Computed values

## hexagonal NbMoS4 in P-6m2, neutral Vac_Mo, relative to the pure elements, supercell of 24 atoms
DFT (LDA) results
remark: doubtful: it includes the strain energy of another functional's geometry
formation energy: 6.99 eV

## orthorhombic PdSe2 in Pbca, neutral Vac_Se, selenium-rich, 24 atoms/cell
rev-vdW-DF2 results
remark: doubtful: it includes the strain energy of another functional's geometry
formation energy: 0.95 eV

## trigonal AlInPAs in P3m1, neutral Vac_Al, relative to the pure elements, supercell of 36 atoms
MACE-MPA-0+D3(BJ) (machine-learned potential) results
formation energy: 3.12 eV

## monoclinic Mo4S4SeTe3 in Pm, neutral Se_Te (site 3 of 3), relative to the pure elements, supercell of 24 atoms
DFT-r2SCAN results
remark: doubtful: it includes the strain energy of another functional's geometry
formation energy: -0.76 eV

## orthorhombic Al9Nb2Ta in Immm, neutral H_i, relative to the pure elements, supercell of 36 atoms
DFT (LDA) results
remark: doubtful: it includes the strain energy of another functional's geometry
formation energy: 0.30 eV

## tetragonal SiC in I4/mmm, neutral Si_C, biaxially strained by +2% in the (001) plane, supercell of 32 atoms, silicon-rich
vdW-DF-cx results
remark: doubtful: it includes the strain energy of another functional's geometry
formation energy: 5.36 eV

## cubic AlAs, neutral Al_i, aluminum-rich, 54 atoms/cell
DFT-PBEsol results
remark: doubtful
formation energy: 3.15 eV

## Ga4Al4As3Sb5 in P1, neutral As-on-Al antisite (site 1 of 4), 32-atom cell, from the pure elements
r2SCAN+rVV10 results
remark: doubtful
formation energy: 1.80 eV